Computed values

crystal; symmetry; method; result
CaCl₆Ga₂; R3̄, No. 148; r2SCAN+rVV10; magnetization M 0.00 μB per atom
CaS₂Y; I4₁/amd, No. 141; r2SCAN meta-GGA; "density ρ 3.68 g/cm^3; formation energy with respect to competing phases 24 meV atom⁻¹; cohesive energy Ec 5.37 eV atom⁻¹; N(EF) 0.33 per eV per atom"
Ba₃Cl₈Pb; Pm3̄m, No. 221; r2SCAN+rVV10; "frequency of the highest optical mode at q = 0 neglecting LO–TO splitting 201 1/cm; Raman shift of the strongest line from 120 to 400 cm⁻¹ 175 1/cm; Raman scattering efficiency of the strongest peak in the 120–400 cm⁻¹ range 245.5 10⁻⁹ per cm and steradian; total Raman efficiency S_tot in the 120–400 cm⁻¹ window without LO lines 266.9 10⁻⁹ per cm and steradian; peak area of the strongest Raman mode in the 120–400 cm⁻¹ region normalized to the area of the entire spectrum 78 %"
Ca₄Cu₃IrN₄; Cmmm, No. 65; phonons alone in r2SCAN, at 300 K; electron λ_mfp (300 K, r2SCAN) 62.9 nm